Simulation summary

- Ag$_{2}$Bi$_{2}$ZrO$_{4}$Se$_{2}$ (space group I4/mmm): r²SCAN+rVV10 computed bandgap 0.92 eV
- Cd4SeTeS2 (space group Amm2), (100) biaxial strain, ε = +0.8%: HSE06@PBE computed bandgap 0.97 eV
- Co$_{2}$CrGaO$_{6}$ (space group R3): HSE03 computed bandgap 2.51 eV
- epsilon-Pu (space group Im-3m): r²SCAN (remark: not the ground state) computed bandgap 0.00 eV; vs measured: band gap = 0 eV (ε, bcc, metallic, no gap)